DFT results

* reaction Ti(CH3CH(CH3)O)4* → Ti(CH3CH(CH3)O)3(CH3C(CH3)O)* + H* on Si-terminated C54-TiSi2(111) precovered with 17.6 Ti per nm², 1.82 nm² of surface per periodic cell: harmonic transition-state theory on RPBE//rev-vdW-DF2 (remark: the surface itself rearranges; only an estimate, as no saddle converged; may be too fast, as any rise to the separated fragments isn't counted) log10 of the probability of reaction per surface impingement from the gas at 300 °C 0.0
* corundum (alumina), Ta_Al center, spin state with total moment 1 μB for defect charge -3 and 0 μB for defect charge -4, metastable form of the defect at charge -4: DD-r2SCAN + one-dimensional multiphonon theory with HSE06 coupling (remark: one charge is never the lowest (negative U); the repulsion is overstated; depends on where the coupling is taken; such values missed their lab check badly, and real capture can be far faster) direct nonradiative multiphonon electron capture cross section at T = 300 K, initial charge state -3 9.6e-21 cm²